Computed values

| Compound | Space group | System | Functional | Remark | Result |
|---|---|---|---|---|---|
| AuAg2In | P4/mmm | Pb substituting for In, 1 in 8 | DFT (PBEsol) | - | energy of substitution 0.7 eV |
| MgIn2GeO6 | R3 | neutral magnesium-on-indium antisite (site 1 of 2), 40-atom host supercell, chemical potentials taken from the elemental phases | hybrid DFT (HSE06) | doubtful: it includes the strain energy of another functional's geometry | E_form 0.5 eV |
| Cu2SiSe3 | Cmc21 | - | DFT (r2SCAN) | - | directionally averaged hole effective mass (harmonic mean) 0.661 m₀ |
| Ag5BiTe6 | C2/m | neutral Bi-on-Te antisite (site 2 of 2), 36-atom cell, from the pure elements | hybrid DFT (HSE06) | doubtful: it includes the strain energy of another functional's geometry | E_form 0.2 eV |
| Ni3Si | Pm-3m | copper incorporated on the nickel sublattice, 1 out of 24 | DFT (r2SCAN) | - | a-axis length 3.469 Å; mean distance between the dopant and its 12 nearest neighbours 2.466 Å; volume change per atom 0.373 % |
| MgWPt2 | P4/mmm | neutral Pt-on-Mg antisite, 32-atom cell, from the pure elements | PET-MAD-S 1.6 (machine-learned potential) | - | E_form 0.3 eV |
| (001)-oriented SrAuP surface | P213 | film thickness 9.8 Å | HSEsol | - | calculated minimum direct band gap 1.032 eV |
| Sr2CoO2Cl2 | I4/mmm | Cu substituting for Co, 1 in 5 | hybrid DFT (HSE06) | doubtful | net spin magnetisation per cell 11 μ_B; highest spin moment of any atom 2.666 μ_B |
| Ta2VRu5 | Pbam | Hf substituting for V, 1 in 4 | revTPSS | - | density of states within about 0.4 eV of the Fermi energy 0.567 states/eV per atom |
| Li2SnF6 | P42/mnm | (001) surface, 9.2 Å film | hybrid DFT (HSE06) | - | specific surface energy 0.2 J m⁻² |
| (001)-oriented TlPO3 surface | P21/c | film thickness 18.1 Å | hybrid DFT (HSE06) | - | VBM depth below vacuum 7.4 eV |
| pyrite-type MgO2 | - | bromine incorporated on the magnesium sublattice, 1 out of 8 | DD-RSH-CAM | - | calculated electronic gap between occupied and empty levels 3.382 eV; net spin magnetisation per cell 3 μ_B; highest spin moment of any atom 1.303 μ_B |